Q: What does PET-OMat-S (machine-learned potential) give for neutral V_N in C1 N2 Zr3 [P-3m1] (24-atom cell, chemical potentials of the pure elements)?
A: The defect formation enthalpy ΔHf is 3.35 eV.

Q: What does PET-OMAD-S (machine-learned potential) give for neutral Pt_i in Pt1 Si1 Sr1 [P213] (24-atom cell, chemical potentials of the pure elements)?
A: The defect formation enthalpy ΔHf is 0.85 eV.

Q: What does GGA-PBE give for Mn_Co (7-fold site) in nonacobalt octasulfide [I4/mmm] (substitution level 1/18)?
A: The lattice parameter along the a axis is 6.932 Å, the unit-cell edge length c is 9.808 Å, the average bond length at the dopant site (7 nearest neighbors) is 2.322 Å and the relative change in volume per atom is 0.423 %.

Q: What does GGA-PBE give for the In3 P1 Sb2 (010) surface [Imm2] (slab thickness = 20.1 Å)?
A: The VBM depth below vacuum is 4.54 eV.